Computed values

| Formula | Symmetry | Method | Net moment [μB per atom] |
|---|---|---|---|
| VFe4 | P4_2/m | DFT-r2SCAN | 1.52 |